First-principles data

- La$_2$YTe$_3$ [Immm, #71]: r2SCAN+rVV10 interband ε2 (3 eV) 1.8, interband ε2 (5 eV) 9.6
- Hf$_9$Mo$_4$B [P6$_3$/mmc, #194]: r2SCAN interband ε2 (3 eV) 20, interband ε2 (5 eV) 9.0
- ZrNbAs [Pnma]: r2SCAN interband ε2 (3 eV) 14, interband ε2 (5 eV) 10
- CaSc2Ga6 [P6/mmm]: r2SCAN interband ε2 (0.5 eV) 35, interband ε2 (0.75 eV) 26, interband ε2 (1 eV) 23, interband ε2 (1.25 eV) 20, interband ε2 (1.5 eV) 18, interband ε2 (2 eV) 26
- Hf2Mo3Si4 [P21/c]: r2SCAN interband ε2 (3 eV) 14, interband ε2 (5 eV) 11
- CmAuAl$_4$Ge$_2$ [R$\bar{3}$m, #166]: r2SCAN interband ε2 (3 eV) 19, interband ε2 (5 eV) 11
- Sc$_4$FeAg$_3$ [P4/mmm, #123]: r2SCAN interband ε2 (3 eV) 9.1, interband ε2 (5 eV) 5.4
- Rh$_4$PtB$_2$ [Ima2, #46]: r2SCAN interband ε2 (0.5 eV) 136, interband ε2 (0.75 eV) 78, interband ε2 (1 eV) 57, interband ε2 (1.25 eV) 41, interband ε2 (1.5 eV) 32, interband ε2 (2 eV) 21